WC run on CCrTaW (#164), P-3m1 configuration, 17% heteroatomic pairs (remark: doubtful: it includes the strain energy of another functional's geometry) finished: energy relative to the P-3m1 order with 0% unlike pairs = -5.417 meV/atom
LDA (VWN) run on AlCHfV (#187), P3m1 configuration, 0% heteroatomic pairs (remark: doubtful: it includes the strain energy of another functional's geometry) finished: energy relative to the P-3m1 order with 0% unlike pairs = 6.591 meV/atom